| formula | space group | system | functional | remark | result |
|---|---|---|---|---|---|
| PbSi5C3Ge3 | P3m1 | +1.5% strain applied along the [1-100] axis | DFT-PBEsol | - | volume 16.9 Å^3/atom |
| CsCl-type LaZn | Pm-3m | -3% biaxial strain in the (111) plane | DFT (r2SCAN) | - | min. optical phonon freq. at Γ (imag. as negative) 109.6 cm^-1 |
| PbSiCSn | R3m | - | vdW-DF-C09 | doubtful: it includes the strain energy of another functional's geometry | formation enthalpy 0.19 eV per atom |
| SrY2SnO6 | R32 | lattice fixed to that of SrBi2SnO6 | DFT-PBE | - | nearest-neighbor distance averaged over all atoms 2.147 Å; average of the 3 shortest interatomic distances from the Y site 2.204 Å |
| WMo3Co4 | P-6m2 | - | DFT-PBE | - | average DOS within approximately ±0.2 eV of the Fermi level 1.068 states/eV per atom; electron spin polarization in an energy window around EF -17.18 %; largest atomic spin magnetic moment 0.545 μ_B |
| Mo4S7Se | Cm | - | r2SCAN+D3(BJ) | - | shortest Se nearest-neighbour distance 2.517 Å; distance from Se to its farthest first-shell neighbor 2.520 Å |
| platinum dialuminide (PtAl2) | Fm-3m | lattice fixed to that of PtIn2 | DFT-PBE | - | elastic tensor component C44 29.28 GPa |
| WMoO6 | Imma | (100) in-plane biaxial strain of -0.5% | PET-OMAD-S (machine-learned potential) | - | strain energy per atom 0.838 meV/atom; avg. in-plane stress (+ = tension) -1.993 GPa |